Computed values

According to HSE06, NaDyTi2O6 in No. 11 (remark: 4f levels left out) has a theoretical smallest direct band-gap energy E_g,dir of 4.11 eV.